## monoclinic RhBi<sub>2</sub> (space group P2<sub>1</sub>/c), (100)-oriented surface, slab: large
the study of adsorption in BEEF-vdW (on RPBE's structures) results
spread of the adsorption energy of OH over BEEF-vdW's ensemble: 0.14 eV
spread of the adsorption energy of OOH over BEEF-vdW's ensemble: 0.26 eV
spread of the adsorption energy of OH less that of OOH over BEEF-vdW's ensemble: 0.17 eV